formula	symmetry	system	functional	strain energy [meV atom⁻¹]	mean in-plane normal stress in the tension-positive convention [GPa]
X2-Sc₂SiO₅	-	under biaxial strain of +1.5% in the (001) plane	rigid-ion Morse (force field)	4.539	3.913
tetragonal hafnium nitride Hf₅N₄	I4/m	-3.6% (110) biaxial strain, out-of-plane dimension fixed	CHGNet 0.3.0 (machine-learned potential)	60.68	-22.53